Computed values

We ran r2SCAN+rVV10 on C10H9IO2S [P-1] and found that its per-atom electron population of the occupied S(3p) states is 2.8, its barycentre of the filled part of the S 3p band referenced to the valence band edge E_v is -4.89 eV, its per-atom electron population of the occupied I(5p) states is 4.9 and its barycentre of the filled part of the I 5p band referenced to the valence band edge E_v is -1.52 eV.